Simulation summary

When ordered NaMg0.5Cd0.5 in No. 194 (+4.5% uniaxial strain along [1-100]) is calculated with MACE-MPA-0 (machine-learned potential), the volume per atom is 29 Å3/atom.
When WRe3Se2Te6 in No. 156 is calculated with rev-vdW-DF2, the volume per atom is 24 Å3/atom.
When ordered ScGa0.5Al0.5O3 in No. 8 (-1.5% uniaxial strain along [100]) is calculated with SevenNet-0 (machine-learned potential), the E_strained − E_unstrained is 1.087 meV atom⁻¹ and the applied uniaxial stress (σ > 0 for tension) is -2.031 GPa.
When ordered In0.75Ga0.25Se0.75S0.25 in No. 156 (-3% biaxial strain in the (0001) plane) is calculated with PBE+D3(BJ), the lowest zone-center optical phonon frequency (negative if imaginary) is 18.06 1/cm.